barium chromium fluoride (BaCrF6) (C2/m) was studied in r²SCAN+U (remark: the magnetic order is undecided), where its magnetic moment equals 0.25 Bohr magnetons per atom. Rb3AuGe4 (Pmmn) was studied in r²SCAN+rVV10, where its magnetic moment equals 0.00 Bohr magnetons per atom.